Calculated properties

We ran PBE+U on MnSnO₃ (manganese metastannate) (R3c) (remark: not the ground state; doubtful: the average over energy may be far from the value at the Fermi level itself, and can even change the other way) and found that its N(E) within ~0.4 eV of EF is 0.026 states/eV per atom and its spin polarisation of the electronic states near the Fermi level is 72.24 %.
When a Pt atom occupying an Ag lattice site (Pt_{Ag}) in AgTa₂Sb₃ (P4̄m2) (1/4 substitution) is calculated with PBE, the N(E) within ~0.4 eV of EF is 0.514 states/eV per atom.